1. SrTe2F10 (C2/c): r2SCAN and r2SCAN+rVV10 ω$_{LO}$,max 634 cm^-1
2. Dy3BeCrS7 (P63): r²SCAN root-mean-square displacement of Dy along one axis at 0 K 0.035 Å, root-mean-square displacement of Be along one axis at 0 K 0.068 Å, root-mean-square displacement of Cr along one axis at 0 K 0.041 Å, root-mean-square displacement of S along one axis at 0 K 0.050 Å
3. Ca$_{5}$GeSe$_{6}$ (C2/m), electrons: r2SCAN + SOC peak thermoelectric power factor per relaxation time at 300 K 11 ×10¹⁰ W/(m K² s), peak thermoelectric power factor per relaxation time at 600 K 31 ×10¹⁰ W/(m K² s), peak thermoelectric power factor per relaxation time at 900 K 51 ×10¹⁰ W/(m K² s)
4. TlFe2S3 (P21/m): r²SCAN Tl phonon band center 30 cm^-1, Fe phonon band center 210 cm^-1, S phonon band center 230 cm^-1
5. Bi$_{2}$TeSe$_{2}$ (R3m): HSE high-frequency relative permittivity 17.3, refractive index (RI) 4.15, linear birefringence 0.932, below-gap reflectance 0.374, electronic polarizability 31.2 Å³ per formula unit
6. Zn$_{2}$Ti$_{3}$O$_{8}$ (C2/m): r²SCAN ε(0) 60.8
7. Mg$_{2}$NbN$_{3}$ (C2/c), T/K = 300: r²SCAN phonon thermal conductivity in the a direction inside one 100 nm grain 13 W/m·K, intragrain lattice thermal conductivity along b for a grain size of 100 nm 6.9 W/m·K, lattice thermal conductivity along the c axis within a single 100 nm grain 14 W/m·K
8. InAlO3 (P63/mmc): r²SCAN frequency of the highest phonon mode 783 cm^-1, DOS-weighted average phonon frequency ω$_{av}$ 407 cm^-1, Debye temperature Θ$_{D}$ based on the mean phonon frequency ⟨ω⟩ 781 K, maximum phonon gap width Δω$_{max}$ 0 cm^-1, ZPE 75.7 meV per atom, constant-volume specific heat capacity at 298 K 0.472 kJ/(kg K)